Crystal; Case; Method; Remark; log10 of the upper limit to the rate constant in s⁻¹ at 300 °C in 100 Pa of N2
gas-phase reaction Ru(dmpd)2 → Ru(dmpd) + dmpd; dmpd: 2,4-dimethylpentadienyl; a collision-limit estimate on PBE0-D3(BJ) with Lindemann falloff; not checked against measurements; -17.4
gas-phase reaction AlCpI2 → AlCp + I2; -; transition-state theory on CCSD(T)//PBE0-D3(BJ) with Lindemann falloff; "the same calculation in ωB97M-V missed its lab check on main-group rates; the saddle lies below the separated products; a bond opens before this saddle, over an unknown barrier"; -13.0